formula; case; theory; remark; result
amorphous SiO2 with 4.1 OH per nm²; "reaction Ru(PhEt)(Et-chd) → Ru(PhEt)* + Et-chd (Ru(PhEt)(Et-chd) = (1-ethyl-1,4-cyclohexadiene)(ethylbenzene)ruthenium) at a full inhibitor layer of (dimethylamino)trimethylsilane (bound by SiMe3(NMe2) + H* → SiC3H9* + C2H7N; 2.8 per nm²), 1.45 nm² cell"; HSE06-D3(BJ)//r2SCAN+rVV10; "not checked against measurements; a higher saddle may lie on the way; crowded by its periodic images; from a constrained structure, not a true saddle; one patch of a glass that a learned potential made; the constraint may raise the top; the slab has a lower form; the top is only rough"; activation energy from the adsorbed state 4.04 eV
amorphous HfO2 with 6.7 OH/nm²; "reaction C4H9S* + H2 → BuSH + H* at a full inhibitor layer of butanethiol (bound by BuSH + OH* → C4H9S* + H2O; 3.3 per nm²), 1.19 nm² supercell"; r2SCAN+rVV10; "this method missed its lab check on layers' densities and losses; one patch of a glass that a learned potential made"; "activation energy from the adsorbed state 1.86 eV; transition-state energy referenced to the reactants at infinite separation 1.83 eV; E(adsorbed products) − E(separated reactants) 1.66 eV; ΔEr for non-interacting reactants going to non-interacting products 2.24 eV; desorption energy E_des of the gas-phase product 0.58 eV"
Si0.5Ge0.5(100)-(2×1), with one H on each dimer atom; reaction PH3 → PH2* + H* (opening one of the surface's Si-Ge bonds), 1.22 nm² cell; ωB97M-V//r2SCAN+rVV10; "r2SCAN+rVV10 missed its lab check on barriers; one random arrangement of the alloy"; "activation energy from the adsorbed state 1.89 eV; transition-state energy referenced to the reactants at infinite separation 1.58 eV"
F-Si(100) surface (2×1, 1 F on each dimer atom); "etch step (*O)(*Si)(*SiF)SiF + HF(g) → (*O)(*SiF)SiF2 + *SiH (HF breaking the Si-Si back bond; O inserted in one of its back bonds), 1.18 nm² surface cell"; HSE06-D3(BJ)//r2SCAN+rVV10 with a ωB97M-V cluster correction; r2SCAN+rVV10 missed its lab check on barriers; "activation barrier relative to the adsorbed reactants 1.65 eV; ΔE‡ measured from the separated reactants 1.26 eV; Ea,rev 2.73 eV"